Calculated properties

formula	symmetry	functional	remark	result
triclinic Cr3WP6O24	P1, #1	r²SCAN+U and HSE06	signs depend on the cell's orientation	e31 coefficient -0.36 C/m²; e32 coefficient 0.11 C/m²; e33 coefficient 0.05 C/m²; e34 coefficient 0.16 C/m²; e35 coefficient 0.19 C/m²; e36 coefficient -0.02 C/m²
orthorhombic Cu4Ge3SiO12	Pmm2, #25	r²SCAN+rVV10 and HSE06	signs depend on the cell's orientation	e15 coefficient -0.03 C/m²; e24 coefficient 0.01 C/m²; e31 coefficient -0.01 C/m²; e32 coefficient -0.01 C/m²; e33 coefficient -0.01 C/m²
monoclinic WTe3O12	P2, #3	r²SCAN	signs depend on the cell's orientation	e34 coefficient -0.11 C/m²; e36 coefficient 0.07 C/m²
plumboselite (Pb3O5Se)	-	r²SCAN+rVV10 and r²SCAN	signs depend on the cell's orientation	e15 coefficient -0.42 C/m²; e24 coefficient -0.11 C/m²; e31 coefficient 0.51 C/m²; e32 coefficient 0.09 C/m²; e33 coefficient 0.32 C/m²